When the reaction Ga(C2H5)3(g) → Ga(C2H5)2* + C2H5* (dissociative adsorption) at the two atoms of one dimer (bare Ge and bare Ge) on otherwise H-terminated Ge(001)-(2×1) (2.56 nm² surface cell) is calculated with HSE06-D3(BJ)//r2SCAN+rVV10 with a ωB97M-V cluster correction (remark: r2SCAN+rVV10 missed its lab check on barriers), the activation energy with respect to the adsorbed reactant is 0.73 eV, the ETS relative to separated reactants is -0.27 eV, the activation energy of the reverse reaction is 2.35 eV and the maximum uphill energy along the reaction pathway, from any state to any later one is 0.73 eV.